Simulation summary

## [VO2(H3PO4)(H2O)3]+ in water, distorted octahedral, singlet, ligand bound by 1 phosphoryl O, protonated at phosphoryl O ×3; ligand, in any protonation state: phosphate
ωB97M-V/SMD//B3LYP-D4 with no outer waters results
Wiberg bond order from V to the ligand's phosphoryl O: 0.43
lowest Wiberg bond order from V to oxo: 1.84
highest Wiberg bond order from V to oxo: 1.96
lowest Wiberg bond order from V to water: 0.11
highest Wiberg bond order from V to water: 0.33

## GaN, Si-for-Ga substitution, q = +1
PBEsol (partly with r2SCAN force constants) + T-matrix results
remark: not checked against measurements; the defect's scattering is probably a little low; a weak resonance can come from the cell's size
resonant phonon-scattering frequency: 7.3 THz

## α-quartz SiO2, Cu-for-Si substitution, charge +1, spin 2, about C2 symmetry, nucleus: Cu with 4 O at 1.74 to 1.99 Å, part of the defect and with the most spin
PBEsol on HSE06 geometries results
remark: a lower, rearranged state exists
net spin on the atom (in its Voronoi cell): 0.989 electrons

## zero-bias MIM junction of FE Hf0.5Zr0.5O2(001) (Pca2_1) with Mo(110) on both sides, 8 cation planes thick, ordered alloy, bcc Mo strained to fit the film, abrupt single-domain model, polarization counted from cubic fluorite, with Nb in place of all the outermost cations and 1/2 O added for each outermost cation at its top interface, polarized toward the top interface, at the interface that the polarization points toward
r2SCAN+rVV10 results
remark: not checked against measurements
areal density of contacts from the film's O to the electrode's Mo: 17.7 per nm²
shortest length of contacts from the film's O to the electrode's Mo: 2.09 Å
mean length of contacts from the film's O to the electrode's Mo: 2.19 Å
areal density of contacts from the film's Nb to the electrode's Mo: 29.0 per nm²
shortest length of contacts from the film's Nb to the electrode's Mo: 2.70 Å
mean length of contacts from the film's Nb to the electrode's Mo: 3.21 Å